Computed values

When interstitial H at the interfaces of SiO2 with both polar surfaces of 4H-SiC (4.7 Å into the 4H-SiC from interface 2, the C face, (000-1), of 4H-SiC against SiO2, bonded to 1 C + 1 Si at charge +1, bonded to 3 Si at charge -1) is calculated with DFT-HSE06 (remark: one site in one model; a metastable level; this method missed its lab check), the 0/-1 CTL referenced to the VBM of amorphous SiO2 is 3.65 eV and the trap depth below the conduction band of amorphous SiO2, 0/-1 transition is 3.82 eV.
We ran DFT-HSE06 on an O vacancy in the near-interface region of crystalline monoclinic HfO2(001) on amorphous SiO2 (1.5 Å into monoclinic HfO2 from interface 1, site bonded to 3 Hf) (remark: one site in one model; this method missed its lab check) and found that its +1/0 CTL referenced to the VBM of amorphous SiO2 is 4.53 eV, its trap depth below the conduction band of amorphous SiO2, +1/0 transition is 2.94 eV, its trap energy above the monoclinic HfO2 valence band, 0/-1 transition is 5.43 eV, its depth of the (0/-1) transition level below the m-HfO2 conduction-band edge is 0.25 eV, its 0/-1 CTL referenced to the VBM of amorphous SiO2 is 5.98 eV and its trap depth below the conduction band of amorphous SiO2, 0/-1 transition is 1.49 eV.
When interstitial H near the interface of SiO2 on Si(111) (0.1 Å into the amorphous SiO2 from interface 2, bonded to 2 Si at charge +1, bonded to 1 Si at charge -1) is calculated with DFT-HSE06 (remark: one site in one model; a metastable level; this method missed its lab check), the 0/-1 CTL referenced to the VBM of amorphous SiO2 is 4.50 eV and the trap depth below the conduction band of amorphous SiO2, 0/-1 transition is 2.97 eV.